Calculated properties

formula; symmetry; method; remark; result
TaTlBr6; C2/c; r2SCAN+rVV10; -; magnetic moment per atom 0.00 Bohr magnetons per atom
WOF2; C2/m; r2SCAN+rVV10; -; heat of formation -2.36 eV per atom
TaBe2N3; P-3m1; r2SCAN with independent particles and HSE06's gap, where absorption reaches 1 per μm; by direct transitions alone, 0.91 eV above the indirect gap; E(α = 1 μm⁻¹) 2.45 eV
InAuLi2; F-43m; r2SCAN, for the best-conducting or the mean polarisation; -; energy of the first plasmon for the polarisation of highest conductivity or averaged over polarisations 3.08 eV